Formula	System	Functional	Remark	Result
an As vacancy with added 2 H near the interface of Al2O3 on As-terminated In0.5Ga0.5As(001)	1.1 Å into the In0.5Ga0.5As from interface 1, the upper As-terminated (001) face of In0.5Ga0.5As against Al2O3	HISS	one site in one model; one charge is only metastable; the same calculation in HSE06 missed its lab check	transition level above valence band of In0.5Ga0.5As (+1/0) 1.13 eV; transition level above valence band of In0.5Ga0.5As (+1/-1) 1.01 eV; transition level above valence band of In0.5Ga0.5As (0/-1) 0.89 eV
H-decorated V_P near the interface of In0.5Ga0.5As grown pseudomorphically on InP(001)	2.3 angstroms inside the InP from interface 1	DFT (r2SCAN)	one site in one model; one charge is only metastable; the same calculation in HSE06 missed its lab check	transition level above valence band of In0.5Ga0.5As (+2/+1) 0.25 eV; transition level above valence band of In0.5Ga0.5As (+1/0) -0.21 eV; transition level above valence band of In0.5Ga0.5As (0/-1) 0.75 eV; transition level above valence band of In0.5Ga0.5As (0/-2) 0.73 eV; transition level above valence band of In0.5Ga0.5As (-1/-2) 0.71 eV